## Zn2AgSrGe (Imm2, orthorhombic)
r²SCAN results
occupation n_4p per Ge atom: 4.0
mean energy of the filled germanium 4p states measured from the Fermi level: -2.40 eV

## Zr3CeBa4O12 (Im-3m, cubic)
r²SCAN results
occupation n_5p per Ba atom: 5.9
centroid of the occupied Ba 5p PDOS (E_VBM = 0): -10.86 eV
occupation n_5d per Ce atom: 1.6
centroid of the occupied Ce 5d PDOS (E_VBM = 0): -2.63 eV
occupation n_4f per Ce atom: 0.9
centroid of the occupied Ce 4f PDOS (E_VBM = 0): -1.19 eV

## SnRh2La (R-3m, rhombohedral)
r²SCAN results
occupation n_5s per Sn atom: 1.3
mean energy of the filled tin 5s states measured from the Fermi level: -8.22 eV
occupation n_5p per Sn atom: 2.7
mean energy of the filled tin 5p states measured from the Fermi level: -3.25 eV

## Sn2InPd2 (Pmmn, orthorhombic)
r²SCAN results
occupation n_4d per Pd atom: 9.4
mean energy of the filled palladium 4d states measured from the Fermi level: -3.72 eV
occupation n_5s per In atom: 1.1
mean energy of the filled indium 5s states measured from the Fermi level: -6.27 eV
occupation n_5p per In atom: 2.0
mean energy of the filled indium 5p states measured from the Fermi level: -4.14 eV

## Mn2Na2Si2O7 (P21/c, monoclinic)
r2SCAN+U results
occupation n_3d per Mn atom: 5.2
centroid of the occupied Mn 3d PDOS (E_VBM = 0): -2.29 eV
occupation n_3p per Si atom: 0.9
centroid of the occupied Si 3p PDOS (E_VBM = 0): -5.30 eV
occupation n_2p per O atom: 5.2
centroid of the occupied O 2p PDOS (E_VBM = 0): -3.81 eV

## SmPmRb2Te4 (P2/m, monoclinic)
r2SCAN+rVV10 results
occupation n_4p per Rb atom: 6.0
centroid of the occupied Rb 4p PDOS (E_VBM = 0): -11.06 eV
occupation n_5d per Pm atom: 1.8
occupation n_5d per Sm atom: 1.8
occupation n_5s per Te atom: 1.7
centroid of the occupied Te 5s PDOS (E_VBM = 0): -9.93 eV

## silver hexafluoroantimonate(V) (Ia-3, cubic)
r²SCAN results
occupation n_4d per Ag atom: 9.9
centroid of the occupied Ag 4d PDOS (E_VBM = 0): -0.45 eV
occupation n_5s per Sb atom: 0.6
centroid of the occupied Sb 5s PDOS (E_VBM = 0): -9.32 eV
occupation n_5p per Sb atom: 0.8
centroid of the occupied Sb 5p PDOS (E_VBM = 0): -6.16 eV

## CrV12Ge3 (Pmmm, orthorhombic)
r²SCAN results
occupation n_3d per V atom: 4.0
mean energy of the filled vanadium 3d states measured from the Fermi level: -1.57 eV
occupation n_3d per Cr atom: 5.2
mean energy of the filled chromium 3d states measured from the Fermi level: -1.82 eV
occupation n_4s per Ge atom: 1.3
mean energy of the filled germanium 4s states measured from the Fermi level: -9.70 eV

## U5Re3C8 (P4/mbm)
r²SCAN results
occupation n_6d per U atom: 2.6
occupation n_5f per U atom: 2.8
mean energy of the filled uranium 5f states measured from the Fermi level: -1.14 eV
occupation n_5d per Re atom: 5.4
mean energy of the filled rhenium 5d states measured from the Fermi level: -3.72 eV
occupation n_2p per C atom: 3.0

## Zr3Hf2Sc (P-62m, hexagonal)
r²SCAN results
occupation n_3d per Sc atom: 1.8
mean energy of the filled scandium 3d states measured from the Fermi level: -1.25 eV
occupation n_5d per Hf atom: 3.1
mean energy of the filled hafnium 5d states measured from the Fermi level: -1.37 eV
occupation n_4d per Zr atom: 3.1
mean energy of the filled zirconium 4d states measured from the Fermi level: -1.41 eV

## AlGa2Sc5 (I4/mcm, tetragonal)
r²SCAN results
occupation n_3p per Al atom: 2.9
mean energy of the filled aluminum 3p states measured from the Fermi level: -1.63 eV

## NiPd4AlP (P4/mmm)
r²SCAN results
occupation n_3p per P atom: 3.6
mean energy of the filled phosphorus 3p states measured from the Fermi level: -5.26 eV